Simulation summary

| formula | space group | case | theory | DOS within ~0.4 eV of E_F [states/eV per atom] |
|---|---|---|---|---|
| Mg2RuPt9 | P4/mmm | Ag substituting for Pt (site 3 of 4), 1 in 18 | r²SCAN+SOC | 0.847 |
| N₇Ti₃Zr₄ | P1̄, #2 | neutral Ti on the Zr site (TiZr) (site 1 of 2), 28 atoms per supercell | GGA-PBEsol | 0.391 |